r2SCAN with spin–orbit coupling run on PbZr3O7 (#11) finished: bandgap (r2SCAN, SOC included) = 3.24 eV